- hexagonal Mg2FeGa3 (P6_3/mmc): PBEsol+DMFT maximum long-time d-shell magnetic moment in the paramagnetic phase 0.786 Bohr magnetons, instantaneous d-shell moment (maximum over sites) 1.873 Bohr magnetons, QP mass enhancement 1.677
- orthorhombic In5GaP5Sb (Pmm2): DFT-r2SCAN theoretical width of the largest electronic gap close to E_F 0.461 eV, theoretical HOMO-LUMO gap 0.461 eV
- P2WO8 (P-3m1), sheet, 2 layers: DFT-r2SCAN theoretical minimum vertical band gap 1.991 eV
- orthorhombic perovskite KNbO3, neutral C at an interstitial site, 30-atom cell, from the pure elements: DFT-HSE06 E_form 5.12 eV
- trigonal InGeGaTe3(11-20) surface (P3m1), 8.4 Å film: MS1 (remark: doubtful: it includes the strain energy of another functional's geometry) specific surface energy 0.18 J/m^2
- TaWS4 (R3m): mBEEF density of states within about 0.4 eV of the Fermi energy 0.338 states/eV per atom
- monoclinic ordered MoS0.5Te1.5 (C2/m), two-dimensional structure, 1 layer: DFT (LDA) theoretical E_gap 1.05 eV
- trigonal Ru4Ir5Co3 (P3m1): optB88-vdW density of states within about 0.4 eV of the Fermi energy 1.116 states/eV per atom, spin polarization near the Fermi level -2.09 %, maximum local spin moment 1.234 Bohr magnetons